Calculated properties

monoclinic HfO2 (-111) surface after fluorination (18.3 × 10¹⁴ F atoms/cm²), surface Hf atom (bonded to 4 F and O, and to 2 N of the adsorbate; 0.3 Å above the adsorbate-free surface's top heavy atom) beside intact adsorbed Sn(NMe2)4, adsorption density 0.76 nm⁻² by r2SCAN on r2SCAN+rVV10 geometries (remark: the surface is metastable, as it has a lower form; a bond of the surface opens; less sure, as electrons probably drifted into a level that the hole pulls down) -> Bader atomic charge q(Hf) in the core-hole final state, hole charge counted 2.78 e